DFT-PBEsol predicts that ordered Ga3.5Al0.5N3Sb (Pm) has a density of states within about 0.4 eV of the Fermi level of 0.175 states/eV per atom.

DFT-r2SCAN predicts that GaB2P3 (P3m1) has a density of states within about 0.4 eV of the Fermi level of 0.050 states/eV per atom.